Relaxed structures from a DFT study of SiH4 adsorbed on Si-terminated PtSi(011) (axes b < a < c) precovered with 5.7 F per nm²

They can include metastable forms and reference structures, such as a clean host or a free molecule. Learned potentials proposed many of the starting structures, and made any amorphous part.

A slab (F9H4Pt48Si49), relaxed in rev-vdW-DF2 with the first 48 atoms held:
110
Lattice="13.2958 0 0 -5.9615 11.8844 0 0 0 25" pbc="T T F"
Si 6.135 1.099 6
Si 12.101 1.52 6
Si 1.321 4.07 6
Si 7.286 4.491 6
Si -3.494 7.041 6
Si 2.472 7.462 6
Si 4.988 10.012 6
Si -2.342 10.433 6
Pt 3.877 0.831 6.859
Pt 8.06 2.352 6.859
Pt -0.938 3.802 6.859
Pt 3.245 5.323 6.859
Pt 7.544 6.773 6.859
Pt -1.569 8.294 6.859
Pt 2.729 9.744 6.859
Pt 6.912 11.265 6.859
Pt 10.164 0.376 7.21
Pt 1.167 1.826 7.21
Pt 5.35 3.347 7.21
Pt 9.648 4.797 7.21
Pt 0.535 6.318 7.21
Pt 4.834 7.768 7.21
Pt -4.279 9.289 7.21
Pt 0.019 10.739 7.21
Si 7.906 0.108 8.069
Si 10.422 2.658 8.069
Si 3.091 3.079 8.069
Si 5.607 5.629 8.069
Si -1.723 6.051 8.069
Si 0.793 8.601 8.069
Si 6.758 9.022 8.069
Si -4.021 11.572 8.069
Si 4.608 0.151 9.099
Si 7.124 2.701 9.099
Si -0.206 3.122 9.099
Si 2.31 5.672 9.099
Si 8.275 6.093 9.099
Si -2.505 8.643 9.099
Si 3.461 9.065 9.099
Si 5.977 11.615 9.099
Pt 0.567 0.984 9.958
Pt 4.866 2.433 9.958
Pt 9.049 3.955 9.958
Pt 0.051 5.405 9.958
Pt 4.234 6.926 9.958
Pt 8.533 8.376 9.958
Pt -0.58 9.897 9.958
Pt 3.719 11.347 9.958
Pt 11.189 1.946 10.25
Pt 2.134 3.438 10.221
Pt 5.787 9.37 10.241
Pt 6.938 0.468 10.268
Pt 6.362 4.928 10.269
Pt -2.695 6.397 10.257
Pt 1.546 7.895 10.271
Pt -3.271 10.886 10.322
Si 2.801 1.308 11.146
Si 8.946 1.642 11.066
Si -1.954 4.247 11.055
Si 4.119 4.605 11.079
Si 6.516 7.235 11.083
Si -0.704 7.59 11.08
Si 1.702 10.207 11.077
Si 7.756 10.614 11.091
Si 5.494 1.597 12.291
Si 8.001 4.158 12.288
Si 0.707 4.6 12.283
Si 3.204 7.138 12.279
Si 9.193 7.515 12.28
Si -1.599 10.11 12.256
Si 4.361 10.512 12.279
Si -0.345 1.145 12.473
Pt 10.495 0.951 13.034
Pt 1.566 2.474 12.97
Pt 10.015 5.32 13.033
Pt 5.189 8.288 13.046
Pt -3.971 9.826 13.024
Pt 7.812 1.872 13.144
Pt -1.254 3.351 13.134
Pt 5.662 3.895 13.077
Pt 0.862 6.897 13.071
Pt 6.593 10.769 13.109
Pt 0.389 11.275 13.058
Pt 3.575 0.413 13.227
Pt 3.028 4.886 13.166
Pt 7.235 6.341 13.168
Pt -1.799 7.817 13.176
Pt 2.418 9.315 13.162
Si 3.713 2.684 14.124
Si 9.777 3.089 14.069
Si -1.021 5.631 14.065
Si 4.973 6.069 14.104
Si 7.423 8.684 14.057
Si 0.162 9.053 14.102
Si 2.65 11.619 14.085
Si -3.588 11.208 14.959
F -0.803 5.456 15.646
F 7.611 8.533 15.648
F 3.902 2.652 15.719
F 9.551 3.206 15.651
F 4.724 6.217 15.681
F -0.067 9.174 15.683
F 2.876 11.463 15.664
F -4.848 11.86 15.693
H -2.688 7.76 15.779
F -2.77 10.533 16.15
H 9.613 5.979 17.065
Si -2.981 7.29 17.178
H -1.694 7.134 17.905
H -3.85 8.289 17.855

A slab (F9H4Pt48Si49), relaxed in rev-vdW-DF2 with the first 48 atoms held:
110
Lattice="13.2958 0 0 -5.9615 11.8844 0 0 0 25" pbc="T T F"
Si 6.135 1.099 6
Si 12.101 1.52 6
Si 1.321 4.07 6
Si 7.286 4.491 6
Si -3.494 7.041 6
Si 2.472 7.462 6
Si 4.988 10.012 6
Si -2.342 10.433 6
Pt 3.877 0.831 6.859
Pt 8.06 2.352 6.859
Pt -0.938 3.802 6.859
Pt 3.245 5.323 6.859
Pt 7.544 6.773 6.859
Pt -1.569 8.294 6.859
Pt 2.729 9.744 6.859
Pt 6.912 11.265 6.859
Pt 10.164 0.376 7.21
Pt 1.167 1.826 7.21
Pt 5.35 3.347 7.21
Pt 9.648 4.797 7.21
Pt 0.535 6.318 7.21
Pt 4.834 7.768 7.21
Pt -4.279 9.289 7.21
Pt 0.019 10.739 7.21
Si 7.906 0.108 8.069
Si 10.422 2.658 8.069
Si 3.091 3.079 8.069
Si 5.607 5.629 8.069
Si -1.723 6.051 8.069
Si 0.793 8.601 8.069
Si 6.758 9.022 8.069
Si -4.021 11.572 8.069
Si 4.608 0.151 9.099
Si 7.124 2.701 9.099
Si -0.206 3.122 9.099
Si 2.31 5.672 9.099
Si 8.275 6.093 9.099
Si -2.505 8.643 9.099
Si 3.461 9.065 9.099
Si 5.977 11.615 9.099
Pt 0.567 0.984 9.958
Pt 4.866 2.433 9.958
Pt 9.049 3.955 9.958
Pt 0.051 5.405 9.958
Pt 4.234 6.926 9.958
Pt 8.533 8.376 9.958
Pt -0.58 9.897 9.958
Pt 3.719 11.347 9.958
Pt 5.8 9.389 10.234
Pt 6.944 0.455 10.273
Pt 11.179 1.956 10.269
Pt 2.122 3.439 10.266
Pt 6.364 4.951 10.294
Pt -2.695 6.4 10.254
Pt 1.546 7.895 10.263
Pt -3.263 10.872 10.307
Si -0.706 7.596 11.048
Si 2.841 1.306 11.096
Si 8.925 1.654 11.068
Si -1.962 4.264 11.074
Si 4.111 4.624 11.085
Si 6.538 7.255 11.124
Si 1.723 10.192 11.136
Si 7.793 10.539 11.072
Si 9.167 7.567 12.222
Si -0.467 1.243 12.294
Si 5.494 1.646 12.286
Si 8.001 4.212 12.287
Si 0.698 4.598 12.296
Si 3.142 7.157 12.28
Si -1.637 10.153 12.274
Si 4.355 10.563 12.288
Pt 5.133 8.303 12.864
Pt 10 5.367 13.041
Pt 0.826 6.931 13.03
Pt 10.466 1.001 13.054
Pt 7.787 1.931 13.145
Pt 1.528 2.403 13.074
Pt 5.67 3.962 13.084
Pt -1.833 7.852 13.127
Pt -3.974 9.831 13.137
Pt 6.669 10.859 13.079
Pt 0.362 11.325 13.073
Pt 3.55 0.434 13.192
Pt -1.262 3.41 13.177
Pt 2.99 4.877 13.166
Pt 7.27 6.419 13.264
Pt 2.405 9.388 13.313
Si 1.272 0.121 14.081
Si 3.771 2.743 14.114
Si 9.758 3.149 14.096
Si -1.055 5.708 14.089
Si 4.983 6.152 14.055
Si 0.065 9.09 14.06
Si 2.614 11.724 14.111
Si 8.01 8.368 14.547
H 2.846 8.921 15.227
F 6.888 9.069 15.481
F 0.952 0.275 15.647
F 4.648 6.348 15.62
F -0.173 9.17 15.649
F 4.013 2.574 15.692
F 9.489 3.278 15.671
F -0.822 5.582 15.671
F 9.006 7.767 15.66
F 2.863 11.653 15.699
Si 2.875 8.634 16.758
H 2.331 7.259 16.901
H 4.299 8.757 17.161
H 2.008 9.647 17.407

A slab (F9H4Pt48Si49), relaxed in rev-vdW-DF2 with the first 48 atoms held:
110
Lattice="13.2958 0 0 -5.9615 11.8844 0 0 0 25" pbc="T T F"
Si 6.135 1.099 6
Si 12.101 1.52 6
Si 1.321 4.07 6
Si 7.286 4.491 6
Si -3.494 7.041 6
Si 2.472 7.462 6
Si 4.988 10.012 6
Si -2.342 10.433 6
Pt 3.877 0.831 6.859
Pt 8.06 2.352 6.859
Pt -0.938 3.802 6.859
Pt 3.245 5.323 6.859
Pt 7.544 6.773 6.859
Pt -1.569 8.294 6.859
Pt 2.729 9.744 6.859
Pt 6.912 11.265 6.859
Pt 10.164 0.376 7.21
Pt 1.167 1.826 7.21
Pt 5.35 3.347 7.21
Pt 9.648 4.797 7.21
Pt 0.535 6.318 7.21
Pt 4.834 7.768 7.21
Pt -4.279 9.289 7.21
Pt 0.019 10.739 7.21
Si 7.906 0.108 8.069
Si 10.422 2.658 8.069
Si 3.091 3.079 8.069
Si 5.607 5.629 8.069
Si -1.723 6.051 8.069
Si 0.793 8.601 8.069
Si 6.758 9.022 8.069
Si -4.021 11.572 8.069
Si 4.608 0.151 9.099
Si 7.124 2.701 9.099
Si -0.206 3.122 9.099
Si 2.31 5.672 9.099
Si 8.275 6.093 9.099
Si -2.505 8.643 9.099
Si 3.461 9.065 9.099
Si 5.977 11.615 9.099
Pt 0.567 0.984 9.958
Pt 4.866 2.433 9.958
Pt 9.049 3.955 9.958
Pt 0.051 5.405 9.958
Pt 4.234 6.926 9.958
Pt 8.533 8.376 9.958
Pt -0.58 9.897 9.958
Pt 3.719 11.347 9.958
Pt 5.803 9.383 10.248
Pt 6.934 0.467 10.258
Pt 11.181 1.951 10.259
Pt 2.126 3.44 10.264
Pt 6.369 4.952 10.303
Pt -2.686 6.397 10.261
Pt 1.553 7.894 10.273
Pt -3.287 10.87 10.326
Si 2.843 1.299 11.09
Si 8.927 1.652 11.064
Si -1.952 4.257 11.068
Si 4.119 4.622 11.085
Si 6.546 7.254 11.136
Si -0.69 7.588 11.057
Si 1.711 10.21 11.069
Si 7.769 10.536 11.157
Si 9.196 7.547 12.198
Si -0.449 1.217 12.298
Si 5.508 1.634 12.283
Si 8.016 4.179 12.284
Si 0.719 4.585 12.295
Si 3.187 7.139 12.29
Si -1.625 10.113 12.281
Si 4.388 10.526 12.275
Pt 5.172 8.283 12.905
Pt 10.468 0.973 13.021
Pt 10.026 5.333 13.035
Pt 0.37 11.302 13.044
Pt 1.557 2.388 13.056
Pt 5.682 3.941 13.09
Pt 0.862 6.895 13.069
Pt -1.79 7.825 13.138
Pt 3.575 0.402 13.171
Pt 7.802 1.901 13.15
Pt -1.244 3.38 13.161
Pt 3.021 4.872 13.174
Pt 2.405 9.333 13.162
Pt -3.948 9.778 13.192
Pt 6.71 10.875 13.237
Pt 7.313 6.37 13.252
Si 1.352 0.118 14.119
Si 3.789 2.719 14.107
Si 9.777 3.114 14.084
Si -1.028 5.673 14.094
Si 5.033 6.139 14.095
Si 0.146 9.063 14.089
Si 2.612 11.633 14.052
Si 8.223 8.17 14.611
H 6.082 10.856 15.069
F 9.337 7.564 15.606
F 2.821 11.499 15.642
F 1.151 0.373 15.697
F 4.014 2.535 15.684
F 9.526 3.24 15.664
F -0.822 5.521 15.676
F 4.684 6.317 15.652
F 7.116 8.646 15.682
F -0.133 9.201 15.662
Si 5.766 11.013 16.588
H 11.245 0.528 16.725
H 4.718 9.999 16.86
H 7.012 10.771 17.348

A slab (F9H4Pt48Si49), relaxed in rev-vdW-DF2 with the first 48 atoms held:
110
Lattice="13.2958 0 0 -5.9615 11.8844 0 0 0 25" pbc="T T F"
Si 6.135 1.099 6
Si 12.101 1.52 6
Si 1.321 4.07 6
Si 7.286 4.491 6
Si -3.494 7.041 6
Si 2.472 7.462 6
Si 4.988 10.012 6
Si -2.342 10.433 6
Pt 3.877 0.831 6.859
Pt 8.06 2.352 6.859
Pt -0.938 3.802 6.859
Pt 3.245 5.323 6.859
Pt 7.544 6.773 6.859
Pt -1.569 8.294 6.859
Pt 2.729 9.744 6.859
Pt 6.912 11.265 6.859
Pt 10.164 0.376 7.21
Pt 1.167 1.826 7.21
Pt 5.35 3.347 7.21
Pt 9.648 4.797 7.21
Pt 0.535 6.318 7.21
Pt 4.834 7.768 7.21
Pt -4.279 9.289 7.21
Pt 0.019 10.739 7.21
Si 7.906 0.108 8.069
Si 10.422 2.658 8.069
Si 3.091 3.079 8.069
Si 5.607 5.629 8.069
Si -1.723 6.051 8.069
Si 0.793 8.601 8.069
Si 6.758 9.022 8.069
Si -4.021 11.572 8.069
Si 4.608 0.151 9.099
Si 7.124 2.701 9.099
Si -0.206 3.122 9.099
Si 2.31 5.672 9.099
Si 8.275 6.093 9.099
Si -2.505 8.643 9.099
Si 3.461 9.065 9.099
Si 5.977 11.615 9.099
Pt 0.567 0.984 9.958
Pt 4.866 2.433 9.958
Pt 9.049 3.955 9.958
Pt 0.051 5.405 9.958
Pt 4.234 6.926 9.958
Pt 8.533 8.376 9.958
Pt -0.58 9.897 9.958
Pt 3.719 11.347 9.958
Pt 5.804 9.382 10.245
Pt 6.93 0.469 10.252
Pt 11.161 1.955 10.278
Pt 2.126 3.435 10.263
Pt 6.371 4.95 10.287
Pt -2.689 6.403 10.258
Pt 1.548 7.896 10.271
Pt -3.257 10.866 10.303
Si 2.849 1.298 11.093
Si 8.9 1.66 11.126
Si -1.958 4.262 11.068
Si 4.118 4.622 11.075
Si 6.542 7.25 11.133
Si -0.695 7.589 11.065
Si 1.713 10.212 11.061
Si 7.802 10.535 11.074
Si 9.193 7.56 12.223
Si -0.455 1.222 12.286
Si 5.532 1.631 12.293
Si 8.022 4.205 12.31
Si 0.714 4.595 12.287
Si 3.181 7.131 12.279
Si -1.611 10.131 12.289
Si 4.375 10.531 12.264
Pt 5.157 8.286 12.906
Pt 10.034 5.363 13.034
Pt 0.397 11.309 13.026
Pt 10.482 0.963 13.073
Pt 1.542 2.393 13.061
Pt 5.686 3.958 13.053
Pt 0.855 6.904 13.067
Pt -1.796 7.846 13.15
Pt -3.952 9.821 13.134
Pt 6.686 10.846 13.086
Pt 3.572 0.416 13.181
Pt -1.233 3.387 13.157
Pt 3.007 4.867 13.161
Pt 2.407 9.323 13.156
Pt 7.837 1.924 13.28
Pt 7.287 6.412 13.268
Si 1.293 0.112 14.076
Si 3.783 2.726 14.079
Si 9.835 3.152 14.107
Si -1.028 5.691 14.097
Si 5.004 6.138 14.086
Si 0.15 9.071 14.089
Si 2.663 11.584 14.067
Si 8.039 8.357 14.551
H 7.238 2.056 15.299
F 6.93 9.06 15.493
F 0.984 0.274 15.643
F 4.66 6.301 15.646
F 4.032 2.569 15.661
F 9.639 3.35 15.69
F -0.821 5.53 15.678
F 9.043 7.747 15.652
F -0.116 9.232 15.662
F 2.832 11.435 15.659
Si 6.949 2.028 16.816
H 5.938 0.957 17.013
H 6.431 3.378 17.16
H 8.223 1.721 17.511

A slab (F9Pt48Si48), relaxed in rev-vdW-DF2 with the first 48 atoms held:
105
Lattice="13.2958 0 0 -5.9615 11.8844 0 0 0 25" pbc="T T F"
Si 6.135 1.099 6
Si 12.101 1.52 6
Si 1.321 4.07 6
Si 7.286 4.491 6
Si -3.494 7.041 6
Si 2.472 7.462 6
Si 4.988 10.012 6
Si -2.342 10.433 6
Pt 3.877 0.831 6.859
Pt 8.06 2.352 6.859
Pt -0.938 3.802 6.859
Pt 3.245 5.323 6.859
Pt 7.544 6.773 6.859
Pt -1.569 8.294 6.859
Pt 2.729 9.744 6.859
Pt 6.912 11.265 6.859
Pt 10.164 0.376 7.21
Pt 1.167 1.826 7.21
Pt 5.35 3.347 7.21
Pt 9.648 4.797 7.21
Pt 0.535 6.318 7.21
Pt 4.834 7.768 7.21
Pt -4.279 9.289 7.21
Pt 0.019 10.739 7.21
Si 7.906 0.108 8.069
Si 10.422 2.658 8.069
Si 3.091 3.079 8.069
Si 5.607 5.629 8.069
Si -1.723 6.051 8.069
Si 0.793 8.601 8.069
Si 6.758 9.022 8.069
Si -4.021 11.572 8.069
Si 4.608 0.151 9.099
Si 7.124 2.701 9.099
Si -0.206 3.122 9.099
Si 2.31 5.672 9.099
Si 8.275 6.093 9.099
Si -2.505 8.643 9.099
Si 3.461 9.065 9.099
Si 5.977 11.615 9.099
Pt 0.567 0.984 9.958
Pt 4.866 2.433 9.958
Pt 9.049 3.955 9.958
Pt 0.051 5.405 9.958
Pt 4.234 6.926 9.958
Pt 8.533 8.376 9.958
Pt -0.58 9.897 9.958
Pt 3.719 11.347 9.958
Pt 2.133 3.437 10.22
Pt 5.785 9.371 10.241
Pt 6.936 0.467 10.268
Pt 11.189 1.947 10.252
Pt 6.361 4.928 10.268
Pt -2.693 6.396 10.261
Pt 1.55 7.894 10.268
Pt -3.272 10.888 10.321
Si 8.945 1.642 11.067
Si -1.956 4.248 11.064
Si 4.117 4.604 11.078
Si 6.514 7.236 11.082
Si -0.697 7.585 11.066
Si 1.702 10.207 11.078
Si 7.751 10.618 11.092
Si 2.8 1.307 11.152
Si -1.605 10.105 12.248
Si 5.486 1.591 12.293
Si 7.998 4.156 12.288
Si 0.695 4.6 12.291
Si 3.199 7.138 12.282
Si 9.184 7.511 12.277
Si 4.357 10.51 12.281
Si -0.354 1.149 12.481
Pt 10.489 0.952 13.037
Pt 1.56 2.473 12.969
Pt 10.005 5.324 13.049
Pt 5.185 8.287 13.048
Pt -3.981 9.819 13.01
Pt 7.806 1.869 13.141
Pt -1.262 3.36 13.148
Pt 5.655 3.891 13.074
Pt 0.857 6.895 13.068
Pt -1.809 7.813 13.144
Pt 6.589 10.769 13.11
Pt 0.381 11.269 13.058
Pt 3.57 0.405 13.234
Pt 3.021 4.884 13.163
Pt 7.228 6.339 13.166
Pt 2.411 9.315 13.163
Si 3.705 2.678 14.125
Si 9.768 3.088 14.075
Si -1.041 5.652 14.086
Si 4.966 6.065 14.102
Si 7.419 8.683 14.062
Si 0.145 9.043 14.097
Si 2.642 11.617 14.085
Si -3.568 11.161 14.965
F 7.626 8.534 15.648
F 3.895 2.657 15.719
F 9.531 3.199 15.655
F -0.825 5.5 15.667
F 4.714 6.211 15.678
F -0.089 9.15 15.676
F 2.868 11.463 15.664
F -4.808 11.826 15.719
F -2.779 10.392 16.116
